First-principles data

Crystal & Space group & System & Method & Remark & Result \\
\hline
In6AlP4As3 & Cm & neutral Al-on-As antisite (site 1 of 3), 42-atom cell & HSE06 & doubtful: the moment doesn't fit the electron count, so bands are partly filled on this k-mesh & computed energy gap between occupied and unoccupied states 0.000 eV; cell spin magnetic moment 0.500 Bohr magnetons; largest single-site spin moment (m$_{max}$) 0.056 Bohr magnetons \\
GeO$_8$TiZr$_2$ & #65 & phosphorus incorporated on the oxygen sublattice (next to 1 Ge and 2 Zr), 1 out of 32 & r²SCAN+D3(BJ) & - & computed energy gap between occupied and unoccupied states 0.726 eV \\
Al$_7$As$_8$Cd$_2$GeS$_2$ & #160 & middle dopant pair & HSE06 & - & computed energy gap between occupied and unoccupied states 0.000 eV \\
tetragonal SrTiO3 & I4/mcm & Ir substituting for Ti, 1 in 8 & HSE06 & - & computed energy gap between occupied and unoccupied states 1.198 eV; cell spin magnetic moment 1 Bohr magnetons; largest single-site spin moment (m$_{max}$) 0.546 Bohr magnetons \\
wolframite-type NiO$_4$W & - & aluminum incorporated on the tungsten sublattice, dopant: Al, 25% & r²SCAN-L & not the ground state & computed energy gap between occupied and unoccupied states 0.000 eV \\
AlIn$_2$N$_6$Sc$_3$ & #10 & carbon incorporated on the nitrogen sublattice (next to 4 In and 2 Sc), dopant: C, 16.7% & PBEsol & - & computed energy gap between occupied and unoccupied states 0.000 eV \\
Se$_2$W & #187 & bismuth incorporated on the tungsten sublattice (site 1 of 3), 1 out of 12 & LDA & - & computed energy gap between occupied and unoccupied states 0.000 eV \\
CrF$_6$LiSr & #149 & neutral chromium interstitial, 27-atom simulation cell & HSE06 & - & computed energy gap between occupied and unoccupied states 1.297 eV; cell spin magnetic moment 15 Bohr magnetons; largest single-site spin moment (m$_{max}$) 3.659 Bohr magnetons \\
GeSn$_4$Te$_5$ & #12 & neutral interstitial lithium, 30-atom simulation cell & rSCAN & - & computed energy gap between occupied and unoccupied states 0.000 eV \\
InGaSeTe & R3m & neutral In vacancy (next to 1 Ga and 3 Te), 32-atom cell & rev-vdW-DF2 & doubtful: the moment doesn't fit the electron count, so bands are partly filled on this k-mesh & computed energy gap between occupied and unoccupied states 0.000 eV \\
Ge$_9$Si$_7$ & #156 & indium incorporated on the germanium sublattice (site 6 of 9), 1 out of 27 & GFN1-xTB (tight binding) & - & computed energy gap between occupied and unoccupied states 0.000 eV \\
BrOYb & #129 & iodine incorporated on the bromine sublattice, 1 out of 8 & mTASK & 4f levels left out & computed energy gap between occupied and unoccupied states 6.634 eV \\